{"formula": "interstitial H near the HfO2/Si(001) interface", "case": "interface 2, HfO2 against the lower (001) face of Si, 7.9 Å into the Si, bonded to 2 Si when charged +1, to 1 Si when charged -1", "xc": "HISS", "remark": "one site in one model; its depth differs with its charge; the same calculation in HSE06 missed its lab check", "transition level above valence band of Si (+1/-1) [eV]": 1.09}
{"formula": "tetragonal BaTiO3", "sg": "P4mm, No. 99", "case": "Sr atom occupying a Ba lattice site, each chemical potential set to the energy per atom of the pure element", "xc": "HSE06", "remark": "the perfect host is probably unstable at 0 K; not checked against measurements", "formation energy with Fermi level in mid gap [eV]": -0.13, "most stable charge with Fermi level in mid gap [e]": 0.00, "formation energy with Fermi level at valence band top (charge 0) [eV]": -0.13}
{"formula": "gaseous Ga(iPr)3", "case": "name: triisopropylgallium", "xc": "binary-encounter-Bethe (BEB) theory on G0W0 levels//ωB97X-D3(BJ)", "remark": "not checked against measurements", "total electron-impact ionization cross section at 70 eV [Å²]": 30.6, "total electron-impact ionization cross section at 100 eV [Å²]": 29.6, "total electron-impact ionization cross section at 200 eV [Å²]": 23.5, "total electron-impact ionization cross section at 500 eV [Å²]": 13.9, "total electron-impact ionization cross section at 1000 eV [Å²]": 8.51}
{"formula": "amorphous phase of In-Ga-Zn-O with 2:3:1 cation stoichiometry", "case": "O atom (bonded to 1 In and 2 Ga at 1.84 to 2.13 Å), defect-free, melt-quenched sample 5", "xc": "r2SCAN", "remark": "such values missed their lab check; a learned potential made the glass", "quadrupole coupling C_Q of ¹⁷O [MHz]": 4.62, "field-gradient asymmetry η": 0.68}
{"formula": "pristine molybdenum (110) substrate", "case": "surface Mo atom (bonded to 10 Mo, and to 2 C and Ru of the adsorbate; 0.1 Å above the adsorbate-free surface's top heavy atom) beside intact adsorbed (benzene)(1,3-cyclohexadiene)ruthenium, 0.89 nm⁻² coverage", "xc": "r²SCAN ΔSCF on r²SCAN+rVV10 geometries", "remark": "its lab check passed, but had no case like this; partly dissociated, with a bond stretched by over 18%", "core-level Mo 3d5/2 binding-energy shift (relative to the substrate's own line) [eV]": -0.10, "initial-state part of the Mo 3d5/2 shift (relative to the substrate's own line) [eV]": 0.00, "final-state (screening) part of the Mo 3d5/2 shift (relative to the substrate's own line) [eV]": -0.10}
{"formula": "BAs (F-43m) at a substitutional Be doping level of 5.7×10²⁰ cm⁻³ (B-site dopant fraction x = 1.56%)", "case": "periodic dopants in the neutral charge state, lattice vectors of the r2SCAN-relaxed undoped host, spin-orbit effects omitted", "xc": "r2SCAN", "remark": "the same calculation in HSE06 missed its lab check", "optical effective mass of the holes [m_e]": 0.335, "unscreened plasma energy [eV]": 1.53}
{"formula": "one Ti atom on free-standing monolayer h-BN with a single B vacancy, at 6% biaxial tension", "xc": "rev-vdW-DF2 on r²SCAN+rVV10 geometries", "remark": "the same calculation in r2SCAN+rVV10 missed its lab check", "energy relative to an adatom on the pristine sheet (at its deepest site) [eV]": -11.20, "energy relative to an adatom on the pristine sheet (at the transition state for passing through) [eV]": -10.94}
{"formula": "planar-constrained hexagonal h-GaN with 12.5% of the cations replaced by Mg and 12.5% by Ge", "case": "σ = 0, single SQS configuration, Ga36Mg6Ge6N48", "xc": "r²SCAN+rVV10", "remark": "not checked against measurements", "lattice constant a [Å]": 3.332, "lattice constant c [Å]": 4.603}
{"formula": "vacancy-compensated Zn-doped Pca2₁ Hf0.5Zr0.5O2, Zn on 3.12% of cation sites and vacancies on 1.56% of O sites", "case": "Zr16Hf15ZnO63 SQS (one configuration), (001) film strained biaxially by -2%, collective polarization reversal, anions crossing the cation planes, Pbcm-mediated", "xc": "PBEsol", "remark": "not checked against measurements", "switching barrier [meV per formula unit]": 124.7, "energy of the reversed state relative to the start, with the dopants left in place [meV per formula unit]": 0.7, "spontaneous polarization (half the charge switched along c) [μC/cm²]": 64.8}
{"formula": "OsSi", "sg": "Pm-3m, No. 221", "case": "Os randomly substituted for Si, orientational average without atomic motion, starting from ferromagnetic order, defects on 12% of silicon positions or 6.1 out of 100 sites in the crystal", "xc": "r²SCAN + Kubo-Greenwood on PBEsol geometries", "remark": "spin-orbit coupling, which is left out, would probably raise it; this functional tends to overestimate metals' moments; relaxed without spin", "residual resistivity of one spin channel alone (spin parallel to the starting moments) [μΩ cm]": 340, "residual resistivity of one spin channel alone (spin antiparallel to the starting moments) [μΩ cm]": 340}
{"formula": "interstitial O near the interface of Al2O3 on cation-terminated In0.5Ga0.5As(001)", "case": "5.8 Å into the amorphous Al2O3 from interface 1, the upper cation-terminated (001) face of In0.5Ga0.5As against Al2O3, bonded to 2 Al + 1 O at charge 0, bonded to 3 Al at charge -2, Fermi level at the VBM of In0.5Ga0.5As, against O2 molecules", "xc": "r2SCAN", "remark": "one site in one model; includes a wider rearrangement of the stack; not converged with the cell's size; not checked against measurements", "formation energy (charge -2) [eV]": -1.24}
{"formula": "CaNiIn4", "sg": "Cmcm", "xc": "RPBE", "remark": "not checked against measurements", "ballistic conductance per area (across the (001) plane) [×10¹⁵ S/m²]": 0.447, "ballistic conductance per area (across the (100) plane) [×10¹⁵ S/m²]": 0.514, "ballistic conductance per area (across the (010) plane) [×10¹⁵ S/m²]": 0.393, "ballistic conductance per area (across the (110) plane) [×10¹⁵ S/m²]": 0.513, "ballistic conductance per area (across the (101) plane) [×10¹⁵ S/m²]": 0.493, "ballistic conductance per area (across the (011) plane) [×10¹⁵ S/m²]": 0.453}
{"formula": "α-cristobalite SiO2 (101) with silanol number α_OH = 4.9 nm⁻² (single silanols)", "case": "O atom (in CH3O3Zn; bonded to 2 O) of the adsorbed product of the step O-ZnMe* + O3 → O-Zn(OOOMe)* (earlier: ZnMe2 binds at O-H and loses Me as CH4), 0.61 nm⁻² coverage", "xc": "r²SCAN ΔSCF on r²SCAN+rVV10 geometries", "remark": "its lab check passed, but had no case like this; the product may have lower forms; less sure, as electrons probably drifted into a level that the hole pulls down", "core-level O 1s binding energy (from the vacuum level of the adsorbate-free surface, calibrated to one measured line) [eV]": 540.46, "core-level O 1s binding-energy shift (relative to the substrate's own line) [eV]": 2.48, "final-state (screening) part of the O 1s shift (relative to the substrate's own line) [eV]": -0.29}
{"formula": "Ga-Zn-O in the amorphous phase (Ga:Zn at. ratio 1:5)", "case": "O atom (bonded to 4 Zn; 3.41 Å from the defect) at interstitial H (charge +1; as a hydroxyl; nearest metals Zn at 2.4 Å, Zn at 2.4 Å, Zn at 2.5 Å, Zn at 2.6 Å and Zn at 2.8 Å)", "xc": "r2SCAN", "remark": "such values missed their lab check; a learned potential made the glass; includes a lasting rearrangement of the glass; the sign means little, as η is near 1", "quadrupole coupling C_Q of ¹⁷O [MHz]": -2.05, "field-gradient asymmetry η": 0.99}
{"formula": "W on Ga's site with added H near the interface of amorphous HfO2 on amorphous InGa3Zn2O8", "case": "1.5 Å into the amorphous InGa3Zn2O8 from interface 1", "xc": "r2SCAN", "remark": "one site in one model; includes a wider rearrangement of the stack; not checked against measurements", "binding energy (positive if bound) relative to a free H atom (charge +3 before and after) [eV]": 1.65}
{"formula": "bixbyite In2O3", "sg": "Ia-3, No. 206", "case": "As atom occupying an O lattice site, charge +2, spin 1/2, about C1 symmetry, nucleus: O with 4 In at 2.12 to 2.25 Å, 2.95 Å from the atom with the most spin", "xc": "HSE06", "remark": "this charge is never the stable one", "net p spin on the atom (in its PAW sphere) [electrons]": 0.045}
{"formula": "Si(100)-(2×1):F with one F on each dimer atom", "case": "etch step (*Si)2(*SiF)GeF → the surface without it + GeF2(g) (GeF2 leaving, with its neighbour's F; Ge in place of the reacting Si atom), 1.18 nm² supercell", "xc": "r²SCAN+rVV10", "remark": "the saddle covers only part of the step", "Ge-F distance at the transition state (a bond that the reaction forms) [Å]": 3.64, "Si-F distance at the transition state (a bond that the reaction breaks) [Å]": 1.58, "Ge-Si distance at the transition state (a bond that the reaction breaks, shortest of 3) [Å]": 2.51, "Ge-Si distance at the transition state (a bond that the reaction breaks, longest of 3) [Å]": 3.74, "lower bound on the transition state's imaginary frequency [cm-1]": 92}
{"formula": "Si2H6(ads) → SiH3SiH2(ads) + H(ads) over EtCp-precovered (1.9 per nm²) Co/Si-terminated CoSi(100)", "case": "supercell area of 1.56 nm²", "xc": "harmonic transition-state theory on r²SCAN+rVV10//rev-vdW-DF2", "remark": "the same calculation in rev-vdW-DF2 missed its lab check on clean surfaces' barriers; the slab's lower magnetic state isn't used", "log10 of the backward rate constant in s⁻¹ (300 °C, per site at unit coverages)": 6.1, "log10 of the reaction probability per collision from the gas (300 °C, if the layer doesn't block it)": 0.0}
{"formula": "freestanding (001)-oriented HfO2 thin film 6 cation layers thick, cut from the ferroelectric orthorhombic Pca2_1 phase", "case": "polarization along c, 1×2 cell, OH⁻-capped positive face and H⁺-capped negative face with 2 of each per cell, 1 Al replacing Hf and 1 F replacing O per 52 Å² cell, dopants in the outermost cation layer of the OH⁻-capped face", "xc": "r²SCAN on r²SCAN+rVV10 geometries", "remark": "the same calculation in r2SCAN+rVV10 missed its lab check; includes a rearrangement of a face with the dopants in the middle", "segregation energy from the film's middle (negative if favorable) [eV per Al]": -0.859}
{"formula": "Ga-Zn-O in the amorphous phase (Ga:Zn at. ratio 5:1)", "case": "O atom (bonded to 3 Ga; 2.94 Å from the defect) at an O vacancy (charge 0; the missing O was bonded to 2 Ga and 1 Zn; nearest metals Ga at 1.4 Å, Ga at 1.6 Å, Zn at 2.3 Å, Ga at 2.8 Å and Ga at 3.2 Å)", "xc": "HSE06 on r²SCAN geometries", "remark": "such values missed their lab check; a learned potential made the glass", "quadrupole coupling C_Q of ¹⁷O [MHz]": 6.08}
{"formula": "B1 MgO", "case": "complex of a N atom occupying an O lattice site and a N atom occupying an O lattice site, charge -1, spin 1/2, about D2h symmetry, nucleus: Mg with 5 O at 2.11 to 2.13 Å and 1 N at 2.12 Å, 2.12 Å from the atom with the most spin, mean of 4 alike", "xc": "HSE06", "remark": "the isotropic part lacks core polarization", "principal ²⁵Mg hyperfine value (smallest in size) [MHz]": -2.10, "principal ²⁵Mg hyperfine value (middle in size) [MHz]": -2.10, "principal ²⁵Mg hyperfine value (largest in size) [MHz]": -4.58}
{"formula": "interstitial H near the interface of HfSiO4 on Si(001)", "case": "0.1 Å into the amorphous HfSiO4 from interface 2, the lower (001) face of Si against HfSiO4, bonded to 2 Si at charge +1, bonded to 1 Si at charge -1", "xc": "TASK", "remark": "one site in one model; shallow levels aren't counted", "stable charge with the Fermi level at the VBM of Si [e]": 1, "stable charge with the Fermi level at the CBM of Si [e]": -1}
{"formula": "a free-standing (111) film of 3 cation layers cut from polar orthorhombic (Pca21) Hf0.5Zr0.5O2", "case": "polar axis c, Hf and Zr in alternate planes, with 4 × (O replaced by 2 F) on each face per 45 Å² cell", "xc": "HSE06 on r²SCAN+rVV10 geometries", "remark": "not checked against measurements; it may have no barrier to the lower form; only metastable; the k-mesh can miss a band edge", "electron affinity (from the bulk band edge, polarization's negative face) [eV]": 5.19}
{"formula": "WSi2", "sg": "I4/mmm, No. 139", "case": "Cl at a vacancy trap on the Si sublattice, Cl coordinated by 5 W and 5 Si", "xc": "r2SCAN", "Bader charge of Cl [e]": -0.71, "Bader volume of Cl [Å³]": 14.4}
{"formula": "wurtzite CdSe", "sg": "P63mc, No. 186", "case": "Au atom occupying a Cd lattice site, dopant-favourable growth limit, (Δμ_Au, Δμ_Cd) = (0, -1.27) eV with respect to the elements", "xc": "r²SCAN+rVV10 with HSE06 band edges", "remark": "not checked against measurements", "formation energy with Fermi level at valence band top (charge +2) [eV]": 1.86, "formation energy with Fermi level at valence band top (charge -1) [eV]": 2.17}
{"formula": "aqueous-phase Si–O bond scission by H3PO4 + H3O⁺ in the SiO2 model cluster Si(OH)2F-OSi(OH)3", "case": "with 3 extra water molecules treated explicitly, 1 mol L⁻¹ preassembled etchant, via an associative pathway", "xc": "ωB97M-V/SMD//B3LYP-D4", "remark": "this method missed its lab check", "electronic energy of the second transition state relative to the separated reactants (H transfer) [kJ/mol]": -21.6, "electronic energy of the second intermediate relative to the separated reactants (adduct) [kJ/mol]": -31.7, "electronic energy of the third transition state relative to the separated reactants (Si-O breaks) [kJ/mol]": -29.4}
{"formula": "α-AlF3(01-12) at its sixfold site", "case": "reaction Al(CH3CN)* + 3 F* → Al vacancy + AlF3(CH3CN)(g) at a top Al atom (originally bonded to 6 F), 1.92 nm² cell", "xc": "ωB97M-V//r²SCAN+rVV10", "remark": "not checked against measurements; a state may be metastable", "desorption energy of the etch product [eV]": 5.71}
{"formula": "the reaction TiCpCl3* → Ti(cyclo[CCHCHCHCH])Cl3* + H* on Al-terminated γ-TiAl(110) precovered with 7.3 Cl per nm²", "case": "1.37 nm² cell", "xc": "rev-vdW-DF2", "remark": "this method missed its lab check on clean surfaces' barriers; the surface itself rearranges; counts from the reactant's rearranged layer; the top may be too high, as its layer is in a higher form than the reactant's; the search may have missed a lower arrangement of the layer; may include a further rebuilding of the surface; the layer is metastable", "energy of the transition state less that on the clean surface, both relative to the gas [eV]": 0.10}
{"formula": "rhombohedral perovskite LaAlO3", "case": "Ni atom occupying an Al lattice site, most stable configuration of each charge state", "xc": "DD-r²SCAN", "remark": "rough, as the host's stress is far from linear; not checked against measurements", "relaxation volume (charge 0) [Å³]": 2.1}
{"formula": "pristine (111) facet of Al", "case": "ordered monolayer of the carboxylic acid C13H10O2 (R-COOH → RCOO* + ½ H2, R = biphenyl-4-yl), areal density 3.63 nm⁻², 1-molecule supercell", "xc": "optB88-vdW on rev-vdW-DF2 geometries", "remark": "not checked against measurements; a thicker slab binds a little more weakly", "reaction energy per molecule (from the uncoated surface and the gas, negative if favourable) [eV]": -2.80}
{"formula": "c-BN", "case": "N-on-B antisite, spin magnetic moments of 0 and 1 μB in charge states 0 and -1, respectively", "xc": "DD-r²SCAN", "remark": "a lower electronic state was found; from an extrapolated curve; such barriers missed their lab check, and real ones can be far lower", "classical capture barrier from the configuration-coordinate curves (electron capture at charge 0) [eV]": 0.14, "Marcus capture barrier (electron capture at charge 0) [eV]": 0.06, "Marcus capture barrier (hole capture at charge -1) [eV]": 0.79}
{"formula": "the gas-phase insertion RuCl4 + SiF2 → Ru(SiClF2)Cl3", "xc": "ωB97M-V//ωB97X-D3(BJ)", "remark": "this method missed its lab check on transition metals' reaction enthalpies; a ground state's spin is unsure", "reaction enthalpy at 298 K [kJ/mol]": -265.7, "Gibbs energy of reaction at 100 °C and 1 bar [kJ/mol]": -203.7, "Gibbs energy of reaction at 200 °C and 1 bar [kJ/mol]": -186.7, "Gibbs energy of reaction at 300 °C and 1 bar [kJ/mol]": -169.9, "Gibbs energy of reaction at 400 °C and 1 bar [kJ/mol]": -153.2}